First-principles data

According to DFT (r2SCAN), In3 N1 Sb2 (I$\bar{4}$m2) has a lattice constant a of 4.271 Å, a lattice constant c of 17.96 Å, a density of 6.102 g/cm³, a mean distance to the nearest neighbour of 2.550 Å and a shortest distance between two atoms of 2.333 Å. At the DFT-PBEsol level, a platinum dopant on a ruthenium site (PtRu) in Co3 Cu5 Ru2 (P$\bar{6}$m2) (with 25% platinum) shows a lattice constant a of 2.574 Å, a lattice constant c of 20.39 Å, a mean distance from the doped site to its 12 nearest neighbours of 2.604 Å and a change in volume per atom of 1.242 %. At the DFT (r2SCAN) level, Hf3Ru2Pd (P4/mmm) shows a lattice constant a of 3.208 Å, a lattice constant c of 10.08 Å, a density of 13.51 g/cm³, a mean distance to the nearest neighbour of 2.805 Å and a shortest distance between two atoms of 2.786 Å. At the DFT-PBEsol level, a scandium dopant on a lanthanum site (ScLa) in double perovskite MgLa$_2$TiO$_6$ (site fraction 1/8) shows a lattice constant a of 5.476 Å, a lattice constant b of 5.572 Å, a lattice constant c of 9.513 Å, a mean distance from the doped site to its 8 nearest neighbours of 2.420 Å and a change in volume per atom of -1.315 %.